Simulation summary

Task: estimate the DFT (PBE) result for Na2Bi2S3Te (Cm).
Answer: shortest interatomic distance d_min 2.806 Å